Simulation summary

When Pt2Cu3 (R-3m) (reaction: uptake_O2) is calculated with the RPA on a reaction (on r2SCAN's orbitals, with some energies from r2SCAN) (remark: from its rivals), the RPA energy release (−ΔE) for the O<sub>2</sub> uptake reaction is 2.60 eV per molecule.